[DFT-LDA] CdCuZn2Se4 (I-42m): formation energy = -0.35 eV/atom
[GGA-PBEsol] Mg₃La₂O₆ (R3m) (remark: doubtful): mean electronic relative permittivity = 4.010, long-wavelength refractive index (mean over directions) = 2.002